{"formula": "In-Ga-Zn oxide (amorphous, 1:1:4 metal atomic ratio)", "case": "H atom (neighbours Zn at 1.65 Å (which has 3 O), Zn at 1.87 Å (4 O); nearest O at 2.53 and 2.72 Å) at interstitial H (charge -1; as H on metal; nearest metals Zn at 1.6 Å, Zn at 1.9 Å, Zn at 2.6 Å, Zn at 2.8 Å and Zn at 2.9 Å)", "xc": "r2SCAN", "remark": "such values missed their lab check, which had only other elements; a learned potential made the glass; usually not the lowest form at this charge; includes a lasting rearrangement of the glass", "C_Q(²H) [MHz]": 0.055, "EFG asymmetry parameter η": 0.27}
{"formula": "amorphous InGaZnO4 of low density (5.24 g/cm³)", "case": "H atom (neighbours Zn at 1.85 Å (which has 3 O), In at 1.86 Å (4 O); nearest O at 2.73 and 2.97 Å) at an O vacancy holding one H (charge +1; as H on metal; the missing O was bonded to 1 In and 2 Zn; nearest metals In at 1.9 Å, Zn at 2.2 Å, Zn at 2.3 Å, Zn at 3.3 Å and In at 4.1 Å)", "xc": "HSE06 on r²SCAN geometries", "remark": "such values missed their lab check, which had only other elements; a learned potential made the glass; includes a lasting rearrangement of the glass", "C_Q(²H) [MHz]": 0.062, "EFG asymmetry parameter η": 0.11}
{"formula": "In-Ga-Zn oxide (amorphous, 2:2:1 metal atomic ratio)", "case": "H atom (of a hydroxyl; nearest O at 0.993 and 1.78 Å; its O has In at 2.24 Å (which has 5 O), In at 2.25 Å (6 O), In at 2.37 Å (6 O)) at interstitial H (charge -1; as a hydroxyl; nearest metals In at 2.6 Å, In at 2.8 Å, In at 2.9 Å, Ga at 3.0 Å and In at 3.1 Å)", "xc": "r2SCAN", "remark": "such values missed their lab check, which had only other elements; a learned potential made the glass; the structure isn't a minimum in HSE06; metals trap two of the electrons, and in HSE06 such forms are almost never as stable as charge +1; includes a lasting rearrangement of the glass", "C_Q(²H) [MHz]": 0.214, "EFG asymmetry parameter η": 0.07}
{"formula": "In-Ga-Zn oxide (amorphous, 5:1:3 metal atomic ratio)", "case": "H atom (neighbours Ga at 1.73 Å (which has 4 O), In at 2.24 Å (5 O), In at 2.34 Å (5 O); nearest O at 2.59 and 2.67 Å) at an O vacancy holding two H (charge +2; as one H on metal and a hydroxyl; the missing O was bonded to 3 In and 1 Ga; nearest metals Ga at 1.8 Å, In at 2.3 Å, In at 2.3 Å, In at 2.3 Å and In at 3.5 Å)", "xc": "LAK on r²SCAN geometries", "remark": "such values missed their lab check, which had only other elements; a learned potential made the glass", "C_Q(²H) [MHz]": 0.048, "EFG asymmetry parameter η": 0.20}
{"formula": "glassy In2O3", "case": "H atom (of a hydroxyl; nearest O at 0.971 and 2.28 Å; its O has In at 2.17 Å (which has 5 O), In at 2.19 Å (5 O), In at 2.61 Å (6 O)) at an O vacancy holding two H (charge +2; as one H on metal and a hydroxyl; the missing O was bonded to 4 In; nearest metals In at 1.9 Å, In at 2.2 Å, In at 2.3 Å, In at 2.5 Å and In at 3.7 Å)", "xc": "HSE06 on r²SCAN geometries", "remark": "such values missed their lab check, which had only other elements; a learned potential made the glass", "C_Q(²H) [MHz]": 0.289, "EFG asymmetry parameter η": 0.06}
{"formula": "amorphous In-Ga-Zn oxide (In:Ga:Zn = 3:1:1)", "case": "H atom (of a hydroxyl; nearest O at 0.975 and 2.18 Å; its O has In at 2.13 Å (which has 6 O), In at 2.18 Å (6 O), In at 2.25 Å (6 O)) at interstitial H (charge +1; as a hydroxyl; nearest metals In at 2.4 Å, In at 2.5 Å, In at 2.6 Å, Ga at 3.1 Å and In at 3.1 Å)", "xc": "LAK on r²SCAN geometries", "remark": "such values missed their lab check, which had only other elements; a learned potential made the glass", "C_Q(²H) [MHz]": 0.267, "EFG asymmetry parameter η": 0.01}
{"formula": "amorphous indium-zinc oxide (2:1 In:Zn)", "case": "H atom (neighbours Zn at 1.71 Å (which has 4 O), In at 1.87 Å (4 O); nearest O at 2.70 and 2.76 Å) at an O vacancy holding two H (charge 0; as two H on metals; the missing O was bonded to 2 In and 2 Zn; nearest metals In at 2.1 Å, Zn at 2.2 Å, Zn at 2.3 Å, In at 2.3 Å and Zn at 3.3 Å)", "xc": "HSE06 on r²SCAN geometries", "remark": "such values missed their lab check, which had only other elements; a learned potential made the glass", "C_Q(²H) [MHz]": 0.079, "EFG asymmetry parameter η": 0.09}
{"formula": "In-Ga-Zn oxide (amorphous, 4:2:3 metal atomic ratio)", "case": "H atom (neighbours In at 1.93 Å (which has 5 O), In at 2.16 Å (4 O); nearest O at 2.61 and 2.76 Å) at an O vacancy holding two H (charge +2; as one H on metal and a hydroxyl; the missing O was bonded to 4 In; nearest metals In at 2.1 Å, In at 2.3 Å, In at 2.6 Å, In at 2.6 Å and In at 3.3 Å)", "xc": "LAK on r²SCAN geometries", "remark": "such values missed their lab check, which had only other elements; a learned potential made the glass", "C_Q(²H) [MHz]": 0.028, "EFG asymmetry parameter η": 0.43}
{"formula": "In-Ga-Zn oxide (amorphous, 1:4:1 metal atomic ratio)", "case": "H atom (neighbours Ga at 1.62 Å (which has 3 O), Ga at 2.15 Å (2 O); nearest O at 2.58 and 2.76 Å) at an O vacancy holding one H (charge -1; as H on metal; the missing O was bonded to 3 Ga; nearest metals Ga at 1.8 Å, Ga at 2.2 Å, Ga at 2.4 Å, Ga at 2.8 Å and Zn at 3.2 Å)", "xc": "HSE06 on r²SCAN geometries", "remark": "such values missed their lab check, which had only other elements; a learned potential made the glass; it may ionize in a larger cell; metals trap two of the electrons, and in HSE06 such forms are almost never as stable as charge +1", "C_Q(²H) [MHz]": 0.060, "EFG asymmetry parameter η": 0.28}
{"formula": "amorphous indium-zinc oxide (1:3 In:Zn)", "case": "H atom (neighbours Zn at 1.58 Å (which has 3 O), In at 1.99 Å (5 O), Zn at 2.23 Å (3 O); nearest O at 2.77 and 2.83 Å; H at 2.15 Å) at an O vacancy holding two H (charge 0; as two H on metals; the missing O was bonded to 1 In and 3 Zn; nearest metals Zn at 1.9 Å, Zn at 2.1 Å, Zn at 2.2 Å, In at 2.3 Å and Zn at 3.0 Å)", "xc": "HSE06 on r²SCAN geometries", "remark": "such values missed their lab check, which had only other elements; a learned potential made the glass", "C_Q(²H) [MHz]": 0.069, "EFG asymmetry parameter η": 0.44}
{"formula": "In-Ga-Zn oxide (amorphous, 2:1:1 metal atomic ratio)", "case": "H atom (neighbours In at 1.84 Å (which has 5 O), Zn at 1.86 Å (4 O), Zn at 1.87 Å (4 O); nearest O at 2.33 and 2.37 Å) at interstitial H (charge -1; as H on metal; nearest metals In at 1.8 Å, Zn at 1.9 Å, Zn at 1.9 Å, Zn at 2.3 Å and Ga at 3.2 Å)", "xc": "LAK on r²SCAN geometries", "remark": "such values missed their lab check, which had only other elements; a learned potential made the glass; usually not the lowest form at this charge", "C_Q(²H) [MHz]": 0.046, "EFG asymmetry parameter η": 0.66}
{"formula": "amorphous gallium-zinc oxide (2:1 Ga:Zn)", "case": "H atom (neighbours Zn at 1.75 Å (which has 3 O), Ga at 1.76 Å (3 O); nearest O at 2.45 and 2.50 Å) at an O vacancy holding one H (charge -1; as H on metal; the missing O was bonded to 2 Ga and 2 Zn; nearest metals Ga at 1.1 Å, Ga at 1.7 Å, Zn at 2.5 Å, Ga at 3.2 Å and Zn at 3.4 Å)", "xc": "HSE06 on r²SCAN geometries", "remark": "such values missed their lab check, which had only other elements; a learned potential made the glass; metals trap two of the electrons, and in HSE06 such forms are almost never as stable as charge +1; includes a lasting rearrangement of the glass", "C_Q(²H) [MHz]": 0.052, "EFG asymmetry parameter η": 0.57}